Computed values

1. TiCoNiGa (F$\bar{4}$3m, #216), (110) face, 4.1 Å thick film: DFT (PBEsol) mean density of states in a window of roughly ±0.2 eV centred on E$_{F}$ 0.981 states/eV per atom, largest local magnetic moment (spin contribution) 0.000 μB
2. Hf$_{3}$Zr$_{2}$S$_{2}$Se$_{8}$, two-dimensional crystal: revTPSS IP 5.8 eV
3. Ba$_{2}$HfOS$_{3}$ (Immm, #71), (010) face, 12.4 Å thick film: HSE06 hybrid DFT calculated energy band gap 2.3 eV
4. CdAs$_{2}$ (Pna2$_{1}$, #33), (100) face, 10.3 Å thick film: DFT (PBEsol) IP 4.6 eV
5. Y$_{2}$CF$_{2}$, (11$\bar{2}$0)-oriented film, about 7 Å thick, orientation given in the ordered crystal's axes, with scandium in place of the outermost yttrium: optB88-vdW IP 4.2 eV
6. HfZrTa$_{2}$Se$_{8}$, two-dimensional crystal: r2SCAN+SOC workfunction 5.0 eV
7. Ca2LaRuO6 (R-3, No. 148), substitutional Re impurity at the Ru site (Re_Ru), 1 in 4: WC (remark: doubtful: it includes the strain energy of another functional's geometry) ΔE$_{sub}$ -2.6 eV
8. NbVB (I4/mmm, #139): r2SCAN+D3(BJ) volume 12 Å3/atom